First-principles data

Q: What does HSE06 give for chromium substituting for molybdenum next to one hydrogen adatom in free-standing monolayer 2H-MoSe$_2$ (remark: the same atoms are lower as another defect; such sites, shapes and spins missed their lab check)?
A: The Bader charge of the Cr atom (charge 0) is 1.06 e, the distance from the H atom to its nearest neighbour, Se (charge 0) is 1.49 Å, the height of the H atom above the sheet's outer atomic plane (charge 0) is 1.17 Å, the Bader charge of the H atom (charge 0) is -0.08 e, the distance from the Cr atom to its nearest neighbour, Se (charge -1) is 2.40 Å and the Bader charge of the Cr atom (charge -1) is 1.08 e.